First-principles data

[r2SCAN meta-GGA] NaTlO2 (R-3m): conduction-band density of states effective mass = 0.26 m0, m*e along the lightest axis = 0.26 m0, heaviest principal electron mass = 0.29 m0, splitting between the lowest and next conduction bands at the conduction band minimum = 4.82 eV, m*_DOS,h = 5.33 m0, effective hole mass mh* along the direction of smallest mass = 2.06 m0
[r2SCAN meta-GGA] alpha-manganous sulfide (Fm-3m): conduction-band density of states effective mass = 4.13 m0, m*e along the lightest axis = 1.53 m0, heaviest principal electron mass = 1.53 m0, splitting between the lowest and next conduction bands at the conduction band minimum = 0.86 eV, m*_DOS,h = 0.89 m0, effective hole mass mh* along the direction of smallest mass = 0.44 m0
[r2SCAN meta-GGA] TaSbO4 (C2/c): conduction-band density of states effective mass = 0.87 m0, m*e along the lightest axis = 0.34 m0, heaviest principal electron mass = 5.82 m0, splitting between the lowest and next conduction bands at the conduction band minimum = 0.84 eV, m*_DOS,h = 0.94 m0, effective hole mass mh* along the direction of smallest mass = 0.32 m0
[r2SCAN meta-GGA] potassium metagermanate (Cmc21): conduction-band density of states effective mass = 0.473 m0, m*e along the lightest axis = 0.461 m0, heaviest principal electron mass = 0.499 m0, smallest direct gap between the first and second conduction bands near the band edge = 2.89 eV, m*_DOS,h = 14.10 m0, effective hole mass mh* along the direction of smallest mass = 15.093 m0